{"compound": "CuLa2", "space_group": "R-3m, rhombohedral", "method": "DFT (PBEsol)", "ΔEf [eV per atom]": 0.10}
{"compound": "Ru2LaSi2N", "space_group": "I4/mmm, tetragonal", "system": "under uniaxial strain of +1.5% in the [110] direction", "method": "DFT (PBEsol)", "minimum optical phonon frequency ω_min at the Γ point (imaginary modes negative) [1/cm]": 61.11}
{"compound": "SnV2TiS8", "space_group": "P2/m, monoclinic", "method": "r2SCAN+D3(BJ)", "density of states within about 0.4 eV of the Fermi energy [states/eV per atom]": 0.384, "spin polarization P close to the Fermi level [%]": 77.63, "largest single-site spin moment (m_max) [μB]": 1.212}
{"compound": "K2AuBr4", "space_group": "P4/mmm", "method": "hybrid DFT (HSE06)", "ΔEf [eV per atom]": -1.19}
{"compound": "CdMgS2", "space_group": "R3m, rhombohedral", "method": "DFT (r2SCAN)", "remark": "without LO-TO splitting", "highest-frequency Γ mode without LO–TO splitting [1/cm]": 337}
{"compound": "AgCu8", "space_group": "I4/mmm", "method": "DFT (LDA)", "remark": "doubtful: it includes the strain energy of another functional's geometry", "ΔEf [eV per atom]": 0.05}
{"compound": "GaRbCs2F6", "space_group": "C2/m, monoclinic", "method": "DFT (PBEsol)", "crystallographic density Dx [g/cm3]": 4.675, "mean nearest-neighbour (NN) spacing [Å]": 2.243, "unit cell dimension a [Å]": 11.18, "b-axis lattice constant [Å]": 6.451, "length of lattice vector c [Å]": 6.456, "conventional-cell β [°]": 125.3}
{"compound": "Sn3GeC4", "space_group": "Amm2", "method": "SOGGA11", "cell volume per atom [A^3/atom]": 15.6}